{"formula": "180° domain wall on the (11-20) plane in wurtzite AgI", "case": "armchair polarity inversion boundary", "xc": "DFT-PBEsol", "remark": "not checked against measurements; the functionals may have ended in unlike forms of the wall", "γ_DW [mJ/m²]": 28.1}
{"formula": "Hf substitution at Mo paired with a neighbouring H adatom, free-standing 2D 2H-MoSe2", "xc": "DFT-HSE06", "remark": "the same atoms are lower as another defect; the spin is unsure; such sites, shapes and spins missed their lab check", "spin magnetic moment per supercell, charge state +1 [μ_B]": 2}
{"formula": "monoclinic HfO2(-111), bare", "case": "reaction H2S → SH* + H* (dissociative adsorption), 1.31 nm² surface cell", "xc": "r2SCAN+rVV10", "remark": "charges from the smooth valence density", "q_Bader of the atoms that came from the gas, at the transition state [e]": 0.00, "total Bader charge of the atoms that came from the gas, with the products adsorbed [e]": 0.02}
{"formula": "monoclinic ZrO2", "sg": "P21/c", "case": "Cl on O's site next to Ga on Zr's site, charge +1, spin 1/2, on the O site with 3 Zr at a mean 2.09 Å, about C1 symmetry, nucleus: Zr with 7 O at 2.06 to 2.37 Å, 2.11 Å from the atom with the most spin", "xc": "PBEsol on HSE06 geometries", "remark": "this charge is never the stable one; the isotropic part lacks core polarization", "⁹¹Zr anisotropic hyperfine coupling constant b (A∥ = a + 2b) [MHz]": 0.32}
{"formula": "fragmentation of surface-bound SiI3CH3 into surface-bound CH3 and SiI3 on the Si-terminated (021) plane of C49-type TiSi2 (a shortest, b longest)", "xc": "r2SCAN+rVV10//rev-vdW-DF2", "remark": "not checked against measurements; the surface itself rearranges; an adsorbate has partly split", "reaction energy for separately adsorbed reactants and products [eV]": -1.32}
{"formula": "ClF3 over fluorinated c-Y2O3(111) (bixbyite, 3.1 F_br per nm²)", "case": "molecular adsorption, coverage 0.52 nm⁻²", "xc": "r2SCAN+rVV10", "remark": "at best metastable, as a reacted form is lower in r2SCAN+rVV10", "net atoms-in-molecules (Bader) charge on the adsorbate [e]": -0.57, "vacuum level shift ΔE_vac due to adsorption [eV]": 0.70}
{"formula": "a Ga dangling bond (backed by three N) with Mg in place of the Ga near the interface of Al2SiO5 on GaN(0001)", "case": "0.8 Å into the GaN from interface 1, the Ga face, (0001), of GaN against Al2SiO5", "xc": "DFT-HSE06", "remark": "one site in one model", "net spin magnetic moment in charge state 0 [μ_B]": 0.00, "nearest-neighbour distance of the Mg atom (Mg–N), q = 0 [Å]": 2.001, "IAO partial charge on Mg (charge state 0) [e]": 1.63}
{"formula": "α-cristobalite SiO2 (101) with silanol number α_OH = 4.9 nm⁻² (single silanols)", "case": "Zr atom (in C6H18N3O3Zr; bonded to 3 N, and to 2 O of the surface) of the adsorbed product of the step O-Zr(NMe2)3* + O3 → O-Zr(NMe2)2(NMeCH2-OOOH)* (earlier: Zr(NMe2)4 binds at O-H and loses NMe2 as HNMe2), adsorbed at a surface density of 0.61 × 10¹⁴ per cm²", "xc": "PBEsol ΔSCF on r2SCAN+rVV10 geometries", "remark": "not checked against measurements; the product may have lower forms; less sure for a transition metal in a compound", "core-level Zr 3d5/2 binding-energy shift relative to Zr bonded to 4 N in gaseous Zr(NMe2)4 [eV]": 1.19}
{"formula": "reaction Rh(EtCp)(chd)* + H* → Rh(chd)* + EtCpH* on Rh(211) precovered with 11.2 H per nm²", "case": "1.78 nm² cell, EtCpH: 1-ethylcyclopentadiene, chd: 1,3-cyclohexadiene", "xc": "optB88-vdW//rev-vdW-DF2", "remark": "the same calculation in rev-vdW-DF2 missed its lab check on clean surfaces' barriers; the clean surface's value is doubtful; an earlier saddle may be higher; it binds differently on the clean surface; the clean surface's cell may differ in width", "ΔE_a,app (covered − clean), with gas-phase reference states [eV]": -1.14}
{"formula": "amorphous Ga-Zn oxide (Ga:Zn = 1:1)", "case": "Ga atom (bonded to 4 O; to 5 O without the defect; 3.20 Å from the defect) at interstitial H (charge -1; as H on metal; nearest metals Zn at 1.6 Å, Zn at 1.8 Å, Ga at 3.1 Å, Ga at 3.2 Å and Zn at 3.3 Å)", "xc": "LAK on r2SCAN geometries", "remark": "such values missed their lab check; a learned potential made the glass; usually not the lowest form at this charge", "C_Q(⁷¹Ga) [MHz]": 35.3}
{"formula": "HfN", "sg": "#225", "case": "Ge dopant at an Hf lattice site, cation-plane coherent TB on (111),", "xc": "DFT-r2SCAN", "Bader charge on Ge at the site closest to the fault plane [e]": 0.38, "distance between germanium and its closest atom, for Ge on the site nearest the fault plane [Å]": 2.136, "net atomic charge of Ge from Bader analysis, far from the fault [e]": 1.10, "d_NN(Ge) far from the fault [Å]": 2.283, "ΔV_rel at a site remote from the fault plane [Å^3]": 2.3}
{"formula": "amorphous In-Ga-Zn oxide (In:Ga:Zn = 2:1:1)", "case": "O atom (neighbours Ga at 1.88 Å (which has 5 O), Zn at 2.08 Å (4 O), Zn at 2.10 Å (5 O), In at 2.15 Å (5 O)), defect-free, quenched sample 7, 1 eV broadening, energy scale calibrated to ZnO's measured peak", "xc": "r2SCAN with a full core hole", "remark": "such values missed their lab check; a learned potential made the glass", "O K-edge absorption onset at a cross section of 0.25 Mb [eV]": 531.99, "E_centroid (O K-edge XAS, 528–548 eV) [eV]": 538.82, "position of the 1st of 3 absorption peaks at the O K edge [eV]": 534.2, "position of the 2nd of 3 oxygen K-edge absorption peaks [eV]": 537.7, "O K-edge photoabsorption peak location (no. 3 of 3) [eV]": 543.6}
{"formula": "Ga-Zn-O in the amorphous phase (Ga:Zn at. ratio 1:5)", "case": "O atom (bonded to 4 Zn; 3.66 Å from the defect) at an O vacancy with one H 2.3 Å away (charge -1; as H on metal; the missing O was bonded to 1 Ga and 3 Zn; the metals nearest to the vacant site are Zn at 1.3 Å, Ga at 1.5 Å, Zn at 2.0 Å, Zn at 2.4 Å and Zn at 3.5 Å)", "xc": "DFT-r2SCAN", "remark": "not checked against measurements; a learned potential made the glass; metals trap two of the electrons, and in HSE06 such forms are almost never as stable as charge +1; without the cell's charged background, about 0.2 eV higher per unit of positive charge; with the core hole its sign may differ", "initial-state oxygen 1s core-electron binding energy minus its mean value in the film without defects [eV]": -0.03, "O 1s BE shift (initial state only, same atom, defective minus pristine) [eV]": 0.13}
{"formula": "Si0.5Ge0.5(100), with OH on each dimer's Si and H on its Ge, on alternate sides of the row", "case": "Zr atom (in C11H24N3Zr; bonded to 3 N and 5 C, and to O of the surface) of reacted ZrCp(NMe2)3 (turned into C11H24N3Zr (with H from the slab, on O)), coverage 0.82 per nm²", "xc": "r2SCAN ΔSCF on r2SCAN+rVV10 geometries", "remark": "not checked against measurements; one random arrangement of the alloy; other products may be lower; less sure, as electrons probably drifted into a level that the hole pulls down; less sure for a transition metal in a compound", "Zr 3d5/2 core-level binding-energy shift relative to Zr bonded to 3 N and 5 C in gaseous ZrCp(NMe2)3 [eV]": -0.28, "final-state (screening) part of the Zr 3d5/2 shift (relative to Zr bonded to 3 N and 5 C in gaseous ZrCp(NMe2)3) [eV]": -1.16}
{"formula": "2H-MoTe2 (P63/mmc) with O on 2.08% of the Te sites (5.4×10²⁰ cm⁻³)", "case": "bulk layered crystal, periodic array of neutral dopants, at the undoped r2SCAN+rVV10 lattice, no spin-orbit coupling", "xc": "LAK on r2SCAN+rVV10 geometries", "remark": "not checked against measurements", "conduction valley energy at K relative to the CB edge, undoped host [eV]": 0.172, "doping-induced change in the energy of the K electron valley above the conduction band edge [eV]": -0.088, "energy depth of the K valence valley under the valence band edge, undoped host [eV]": 0.025, "change on doping in the depth of the valence valley at K below the valence band edge [eV]": 0.096}
{"formula": "Ni", "sg": "#225", "case": "isolated [100] nanowire with a diameter of 1 nm, made, 26 atoms per period", "xc": "DFT-PBEsol", "remark": "a lower magnetic state may have been missed", "g(E_F), electronic density of states per atom at the Fermi level [states/(eV atom)]": 1.71}
{"formula": "theta-Al2O3", "case": "interstitial Fe diffusion, path: the lowest for long-range travel along one line, charge +3", "xc": "DFT-r2SCAN", "remark": "a rival form or path lies close; the supercell may bias an open shell's anisotropy; not checked against measurements", "activation energy for migration under hydrostatic strain, volume change -1.5% [eV]": 0.618, "activation energy for migration under hydrostatic strain, volume change +1.5% [eV]": 0.663, "E_m at +2% biaxial (001) in-plane strain [eV]": 0.613, "E_m under [100] uniaxial stress at -1% strain [eV]": 0.647, "E_m under [100] uniaxial stress at +1% strain [eV]": 0.641}
{"formula": "amorphous Al2O3 on β-Ga2O3(-201)", "case": "Al atom (bonded to 3 O at 1.79 to 1.93 Å; 1.7 Å from the defect's centre; 2.5 Å into the amorphous Al2O3 from the interface) at an O vacancy (charge 0; 1.9 Å into the amorphous Al2O3 from the interface) in a stack", "xc": "HSE06 ΔSCF", "remark": "atoms' shifts narrowly missed their lab check; one small model of the interface; the glass has partly ordered; the frozen core made Al's shifts 12% off in test molecules", "Al 2p core-level shift with respect to the mean binding energy in the interior of a-Al2O3 without the defect [eV]": -0.74}
{"formula": "1L-MoS2", "case": "one impact of a neutral 25 eV Ar atom, along the surface normal, aimed 0.1 Å off the outermost atom (S), line of flight 0.10 Å from S at the top and 1.73 Å from Mo 1.6 Å down from the top, substrate at 0 K", "xc": "RPBE on r2SCAN geometries", "remark": "not checked against measurements; one trajectory, not a mean", "lasting change in total energy on going from the undisturbed target and free incident particle to the relaxed target plus any departed particles at rest [eV]": 5.09}
{"formula": "crystalline InGaZnO4 (R3m) at a substitutional Sc doping level of 1.4×10²¹/cm³ (Ga-site fraction 11.1%)", "case": "crystalline, separate Ga and Zn layers, periodic dopants (q = 0), undoped r2SCAN cell, w/o SOC", "xc": "HSE06 on r2SCAN geometries", "remark": "this method missed its lab check", "theoretical dopant-induced band-gap change ΔE_g between host-derived band edges [eV]": 0.124}
{"formula": "β-Ga2O3", "sg": "#12", "case": "Li_{Ga}–Ti_{Ga} pair, charge 0, spin 1/2, on the Ga site with 4 O at a mean 1.84 Å and the Ga site with 6 O at a mean 2.00 Å, about C1 symmetry, nucleus: Ga with 6 O at 1.92 to 2.08 Å, 2.01 Å from the atom with the most spin", "xc": "DFT-HSE06", "remark": "the sign means little, as η is near 1", "nuclear quadrupole coupling constant (NQCC) of gallium-69 [MHz]": -9.37, "asymmetry parameter of the electric-field-gradient (EFG) tensor": 0.93}
{"formula": "polar orthorhombic (Pca21) ZrO2 with Mg on 6.25% of the cation sites and compensating vacancies on 3.12% of the O sites", "case": "(001) film at +2% biaxial strain, one quasi-random Zr30Mg2O62 cell, uniform polarization reversal through the tetragonal structure", "xc": "DFT-r2SCAN", "remark": "not checked against measurements; the tetragonal structure is distorted", "polarization reversal barrier [meV per formula unit]": 12.8, "ΔE between final and initial polarization states, E_final − E_initial, with dopants kept on their original sites [meV per formula unit]": 2.5, "P_sp (half the switching charge along c) [μC cm⁻²]": 34.9}
{"formula": "Zn2SiO4 (amorphous)", "case": "reaction Zn-O + H2 → Zn-H + H-O of one molecule with one Zn-O bond, for one 3.36 Å bond chosen for a low-energy transition state, attacked Zn bonded to 3 O, leaving O bonded to 1 Si and 2 Zn at 65°, 113° and 139° to that bond", "xc": "r2SCAN+rVV10", "remark": "a learned potential made the glass", "theoretical E_g (Γ point, unreacted cell without the molecule) [eV]": 2.67, "theoretical Γ-point electronic gap of the cell in the initial state (molecule in place, not yet reacted) [eV]": 2.76}
{"formula": "reaction Ru(CH2CHCH2)2(cod)* → Ru(CH2CHCH2)(cod)* + CH2CHCH2* on Ru(0001) precovered with 7.5 O per nm²", "case": "1.59 nm² cell, cod: 1,5-cyclooctadiene", "xc": "harmonic transition-state theory on rev-vdW-DF2", "remark": "this method missed its lab check on clean surfaces' barriers; any barrier to entering the layer is left out; the saddle is mainly another motion than the bond's breaking; may be too fast, as any rise to the separated fragments isn't counted", "log10 of the unblocked reaction probability per gas-surface encounter at 300 °C (no blocking by the layer)": -2.4}